DFT results

vdW-DF-C09 run on Ti3Pt2NiSi3 in Imm2, neutral Ti-on-Pt antisite, 36-atom cell finished: net spin moment of the cell = 3.962 μB, largest spin moment on one atom = 1.269 μB
BEEF-vdW run on PtPd8 in No. 139, (001) facet, film 5.8 angstroms in thickness (remark: doubtful: it includes the strain energy of another functional's geometry) finished: surface energy = 1.50 J/m2
DFT (r2SCAN) run on Mg8SiSn3, thin film exposing the (111) face, approximately 12 Å thick, with Cd on the outermost Mg sites finished: computed band gap = 0.16 eV
BEEF-vdW run on Pt2Bi3Te in No. 147, Br(Te), site fraction 1/6 finished: density of states within about 0.4 eV of the Fermi level = 0.496 states/eV per atom
HLE17 run on epsilon-FeSi in P213, Ir substituting for Si, 12.5% Ir (remark: doubtful: the moment doesn't fit the electron count, so bands are partly filled on this k-mesh) finished: net spin moment of the cell = 14.38 μB, largest spin moment on one atom = 2.367 μB
DFT (r2SCAN) run on La2Pd4InAl in No. 164, (10-10) facet, film 3.9 angstroms in thickness finished: mean distance to the nearest neighbour = 2.660 Å, distance between the film's outermost nuclei = 2.607 Å, shortest distance between two atoms = 2.650 Å
hybrid DFT (HSE06) run on Ta5VC3 in P3m1, neutral Ta vacancy (site 1 of 5), 36-atom cell, from the pure elements (remark: doubtful: it includes the strain energy of another functional's geometry) finished: defect formation energy = 5.84 eV
DFT (PBEsol) run on Ni3In in No. 221, Al(In), site fraction 1/8 finished: density of states within about 0.4 eV of the Fermi level = 1.111 states/eV per atom, spin polarisation near the Fermi level = -27.57 %, net spin moment of the cell = 5.675 μB, largest spin moment on one atom = 0.279 μB
DFT (PBEsol) run on PtSnSe in No. 29 (remark: doubtful: the gap is so narrow that the bands may be inverted) finished: mean electron mass = 0.15 m_e
optB88-vdW run on Hf5Rh4Cu in No. 123, (110) facet, film 4.6 angstroms in thickness finished: work function = 4.26 eV
DFT (r2SCAN) run on FrPbSb in No. 12, (010) facet, film 9.2 angstroms in thickness finished: work function = 2.97 eV
DFT (r2SCAN) run on MgSc2Co in No. 123, Hf(Sc), site fraction 1/16 finished: net spin moment of the cell = 9.182 μB, largest spin moment on one atom = 1.466 μB